Calculated properties

Within r²SCAN with HSE06 band edges, the point defect Cd_{Hf} in hafnium silicate (I4₁/amd) (under the most favourable growth conditions for the dopant, Δμ_Cd = -1.59 eV and Δμ_Hf = -9.37 eV relative to the elemental phases) (remark: not checked against measurements) is found to have a formation energy at the VBM for charge state 0 of 5.65 eV, a formation energy at the VBM for charge state -2 of 7.33 eV and a midgap formation energy of 0.09 eV.
The point defect Sn_{Nb} in ζ-niobium pentoxide (under the most favourable growth conditions for the dopant, Δμ_Sn = -3.41 eV and Δμ_Nb = -7.36 eV relative to the elemental phases) was studied in r²SCAN with HSE06 band edges (remark: not checked against measurements), where its formation energy at the VBM for charge state +1 equals 0.85 eV.